Simulation summary

formula & system & theory & remark & result \\
\hline
bare GaAs(110) & etch step CHF3(g) → CHF2 (on 1 As) + F (on 1 Ga) (CHF3 breaking its C-F bond), 1.35 nm² cell & r2SCAN+rVV10 & charges from the smooth valence density & sum of the Bader charges of the atoms from the gas phase at the TS -0.24 e; total Bader charge Q of the gas-derived atoms in the adsorbed-product structure -0.97 e \\
clean AlAs(110) & reaction PH2C(CH3)3(g) → PHC(CH3)3* + H* (dissociative adsorption; PHC(CH3)3 goes to the Al atom and H to the As atom) at two bonded surface atoms (bare Al and bare As), 1.36 nm² cell & r2SCAN+rVV10 & charges from the smooth valence density & summed Bader charge of the atoms from the gas phase at the TS -0.45 e; Bader net charge of the atoms supplied by the gas, with the products adsorbed -0.84 e \\